4H-silicon carbide in P6_3mc, interstitial carbon (C_i), 4H polytype, charge +2, Cs symmetry, local vibrational mode: the 2nd highest of 2, an asymmetric Si-C-Si stretch, in a phonon gap | r²SCAN (remark: its lab check passed, but had no case like this) | isotope shift of the harmonic wavenumber (¹³C in place of ¹²C at the defect's C) -12.7 cm-1
gallium nitride (GaN), hydrogen interstitial defect neighboring interstitial nitrogen (H_i–N_i), charge +1, C1 symmetry, local vibrational mode: the 6th highest of 7, in a phonon gap | r²SCAN (remark: its lab check passed, but had no case like this) | isotope shift of the harmonic wavenumber (D in place of the defect's H) -11.8 cm-1 | harmonic H/D wavenumber ratio (D in place of the defect's H) 1.026 | isotope shift of the harmonic wavenumber (¹⁵N in place of ¹⁴N at the defect's N) -8.1 cm-1 | isotope shift of the harmonic wavenumber (¹⁵N in place of ¹⁴N at an N 1.34 Å from the defect's N) -3.0 cm-1
silicon (Si), selenium substitutional neighboring a fluorine interstitial defect (Se_Si–F_i), charge +1, C1 symmetry, local vibrational mode: the only one, mainly a stretch of Si-F | r²SCAN | isotope shift of the harmonic wavenumber (³⁰Si in place of ²⁸Si at a Si 1.62 Å from the defect's F) -10.1 cm-1
α-quartz SiO2 in P3221, B on Si's site next to Mg on Si's site, charge -1, C1 symmetry, local vibrational mode: the 2nd highest of 4 | r²SCAN (remark: its lab check passed, but had no case like this) | isotope shift of the harmonic wavenumber (¹⁰B in place of ¹¹B at the defect's B) 37.5 cm-1
monoclinic hafnium oxide, substitutional strontium on the hafnium site neighboring a hydrogen interstitial defect (Sr_Hf–H_i), charge -1, C1 symmetry, local vibrational mode: the 2nd highest of 2, a bend or wag of H across its bond to O | r²SCAN | isotope shift of the harmonic wavenumber (¹⁸O in place of ¹⁶O at an O 0.97 Å from the defect's H) -3.2 cm-1